Simulation summary

a-HfO2 (6.7 OH/nm²), reaction [C8H17O3P]H* + HfCp(NMe2)3 → [C8H17O3P]Hf(C5H5)(NMe2)2* + HNMe2 (HfCp(NMe2)3 = (cyclopentadienyl)tris(dimethylamido)hafnium) at a full inhibitor layer of octylphosphonic acid (bound by OctPO3H2 + OH* → PC8H17O3* + H* + H2O; 5.0 per nm²), less one molecule per cell,, surface cell area 1.19 nm²
functional: optB88-vdW//r²SCAN+rVV10
remark: not checked against measurements; from a constrained structure, not a true saddle; one patch of a glass that a learned potential made; the reference layer relaxed to a lower form
energy of the transition state with respect to the separated reactants: 4.04 eV
activation barrier from the adsorbed state: 5.14 eV

clean (110) surface of tungsten, reaction Hf(NMe2)4 → Hf(NMe2)3* + NMe2* (Hf(NMe2)4 = tetrakis(dimethylamido)hafnium) at a full inhibitor layer of 1-octanethiol (bound by OctSH → C8H17S* + ½ H2; 6.1 per nm²), surface cell area 1.48 nm²
functional: optB88-vdW//r²SCAN+rVV10
remark: not checked against measurements; from a constrained structure, not a true saddle; the inhibitors move aside, over an unknown barrier
energy of the transition state with respect to the separated reactants: 15.37 eV
activation barrier from the adsorbed state: 16.07 eV
transition-state destabilization by the inhibitor (positive if raised), inhibited minus uninhibited surface at their respective best sites: 18.33 eV

bare Ru(0001), reaction Si(OH)(OtBu)3 → C12H27O4Si* + H* (by O-H scission; Si(OH)(OtBu)3 = tris(tert-butoxy)(hydroxy)silane) at a full inhibitor layer of butanethiol (bound by BuSH → C4H9S* + ½ H2; 5.7 per nm²), less one molecule per cell,, 1.57 nm² cell
functional: r²SCAN+rVV10
remark: not checked against measurements; a structure isn't fully relaxed; a surface atom is drawn up, over an unknown barrier; from a constrained structure, not a true saddle; the inhibitors move aside, over an unknown barrier
energy of the transition state with respect to the separated reactants: 5.53 eV
activation barrier from the adsorbed state: 6.26 eV
transition-state destabilization by the inhibitor (positive if raised), inhibited minus uninhibited surface at their respective best sites: 6.84 eV

clean TiN (100) facet, reaction Mo(MeCp)(CO)2(NO) → O* + C8H7MoNO2* (Mo(MeCp)(CO)2(NO) = dicarbonyl(methylcyclopentadienyl)(nitrosyl)molybdenum) at a full inhibitor layer of aniline (bound by aniline → C6H6N* + ½ H2; 4.5 per nm²), less one molecule per cell,, surface cell area 1.78 nm²
functional: rev-vdW-DF2//r²SCAN+rVV10
remark: not checked against measurements; the top may be a constrained point on the way into the layer
energy of the transition state with respect to the separated reactants: 0.01 eV
transition-state destabilization by the inhibitor (positive if raised), inhibited minus uninhibited surface at their respective best sites: 1.77 eV

amorphous SiO2 with 4.1 OH per nm², reaction [C2H3O2]* + RuCpEt(CO)2 → [C2H3O2]Ru(C5H5)Et(CO)* + CO (RuCpEt(CO)2 = dicarbonyl(cyclopentadienyl)(ethyl)ruthenium) at a full inhibitor layer of acetic acid (bound by AcOH + OH* → C2H3O2* + H2O; 3.4 per nm²), less one molecule per cell,, 1.45 nm² cell
functional: optB88-vdW//r²SCAN+rVV10
remark: not checked against measurements; an unconfirmed saddle; one patch of a glass that a learned potential made; the slab has a lower form
energy of the transition state with respect to the separated reactants: 1.44 eV
activation barrier from the adsorbed state: 2.35 eV